Calculated properties

compound	space group	functional	states at the Fermi level [per eV per atom]
LaCeNi2Ge4	#38	DFT-r2SCAN	0.57